DFT results

Q: What does r²SCAN give for diffusion of the Mo vacancy along the coincidence interface of tetragonal MoSi2(110) with Ru(0001) (near-coincidence match 7:19, rotated through 4.2°, Ru layer strained in plane by 1.6% and 1.3%) (remark: this method missed its lab check; an idealized interface)?
A: The segregation energy from the same defect in bulk MoSi2 (negative if bound) is -1.74 eV.

Q: What does r²SCAN give for diffusion of the Mo self-interstitial along the coincidence interface of tetragonal MoSi2(110) with N-terminated WC-type TaN(0001) (lattices matched 4:9 by surface cells, in-plane rotation 0.1°, TaN lattice strained to fit by 2.8% and 2.5%) (remark: this method missed its lab check; an idealized interface; not relaxed in its magnetic state)?
A: The segregation energy from the same defect in bulk MoSi2 (negative if bound) is -8.60 eV.